Simulation summary

[r²SCAN] ErMg in Pm-3m: ratio of absorption cross-section to particle volume for a small sphere suspended in water at wavelengths of 400 to 700 nm = 19 μm²/μm³, ratio of absorption cross-section to particle volume for a small sphere suspended in water at wavelengths of 700 to 1350 nm = 6.3 μm²/μm³
[r²SCAN] Mn2CrGa in P4/mmm: ratio of absorption cross-section to particle volume for a small sphere suspended in water at wavelengths of 400 to 700 nm = 15 μm²/μm³, ratio of absorption cross-section to particle volume for a small sphere suspended in water at wavelengths of 700 to 1350 nm = 4.9 μm²/μm³
[r²SCAN] BaMg2Pt3 in P6/mmm: ratio of absorption cross-section to particle volume for a small sphere suspended in water at wavelengths of 400 to 700 nm = 27 μm²/μm³, ratio of absorption cross-section to particle volume for a small sphere suspended in water at wavelengths of 700 to 1350 nm = 3.7 μm²/μm³
[r²SCAN] Y2ZrIn in P4/mmm: ratio of absorption cross-section to particle volume for a small sphere suspended in water at wavelengths of 400 to 700 nm = 20 μm²/μm³, ratio of absorption cross-section to particle volume for a small sphere suspended in water at wavelengths of 700 to 1350 nm = 4.5 μm²/μm³
[r²SCAN] Mg8AuZn2 in C2/m: ratio of absorption cross-section to particle volume for a small sphere suspended in water at wavelengths of 400 to 700 nm = 7.9 μm²/μm³, ratio of absorption cross-section to particle volume for a small sphere suspended in water at wavelengths of 700 to 1350 nm = 2.4 μm²/μm³
[r²SCAN] TiFe5 in Cmmm: ratio of absorption cross-section to particle volume for a small sphere suspended in water at wavelengths of 400 to 700 nm = 12 μm²/μm³, ratio of absorption cross-section to particle volume for a small sphere suspended in water at wavelengths of 700 to 1350 nm = 5.0 μm²/μm³
[r²SCAN] YPtP in P63/mmc: ratio of absorption cross-section to particle volume for a small sphere suspended in water at wavelengths of 400 to 700 nm = 18 μm²/μm³, ratio of absorption cross-section to particle volume for a small sphere suspended in water at wavelengths of 700 to 1350 nm = 8.6 μm²/μm³
[r²SCAN] Ti5N2 in C2/c: ratio of absorption cross-section to particle volume for a small sphere suspended in water at wavelengths of 400 to 700 nm = 15 μm²/μm³, ratio of absorption cross-section to particle volume for a small sphere suspended in water at wavelengths of 700 to 1350 nm = 5.6 μm²/μm³
[r²SCAN] Pt2Ge3 in P21/m: ratio of absorption cross-section to particle volume for a small sphere suspended in water at wavelengths of 400 to 700 nm = 15 μm²/μm³, ratio of absorption cross-section to particle volume for a small sphere suspended in water at wavelengths of 700 to 1350 nm = 4.6 μm²/μm³
[r²SCAN] SrAg3Zn in P63/mmc: ratio of absorption cross-section to particle volume for a small sphere suspended in water at wavelengths of 400 to 700 nm = 29 μm²/μm³, ratio of absorption cross-section to particle volume for a small sphere suspended in water at wavelengths of 700 to 1350 nm = 3.9 μm²/μm³
[r²SCAN] BiInO2 in P63/mmc: ratio of absorption cross-section to particle volume for a small sphere suspended in water at wavelengths of 400 to 700 nm = 26 μm²/μm³, ratio of absorption cross-section to particle volume for a small sphere suspended in water at wavelengths of 700 to 1350 nm = 2.2 μm²/μm³
[r²SCAN] La3CuAu2In3 in P-62m: ratio of absorption cross-section to particle volume for a small sphere suspended in water at wavelengths of 400 to 700 nm = 19 μm²/μm³, ratio of absorption cross-section to particle volume for a small sphere suspended in water at wavelengths of 700 to 1350 nm = 4.7 μm²/μm³
[r²SCAN] NiCu6 in R-3m: ratio of absorption cross-section to particle volume for a small sphere suspended in water at wavelengths of 400 to 700 nm = 22 μm²/μm³, ratio of absorption cross-section to particle volume for a small sphere suspended in water at wavelengths of 700 to 1350 nm = 3.5 μm²/μm³
[r²SCAN] LaRhIrGe2 in P4/nmm: ratio of absorption cross-section to particle volume for a small sphere suspended in water at wavelengths of 400 to 700 nm = 19 μm²/μm³, ratio of absorption cross-section to particle volume for a small sphere suspended in water at wavelengths of 700 to 1350 nm = 5.3 μm²/μm³
[r²SCAN] Mg4Rh2PdAu in R-3m: ratio of absorption cross-section to particle volume for a small sphere suspended in water at wavelengths of 400 to 700 nm = 22 μm²/μm³, ratio of absorption cross-section to particle volume for a small sphere suspended in water at wavelengths of 700 to 1350 nm = 5.1 μm²/μm³
[r²SCAN] TmPt2Si2 in I4/mmm: ratio of absorption cross-section to particle volume for a small sphere suspended in water at wavelengths of 400 to 700 nm = 22 μm²/μm³, ratio of absorption cross-section to particle volume for a small sphere suspended in water at wavelengths of 700 to 1350 nm = 5.8 μm²/μm³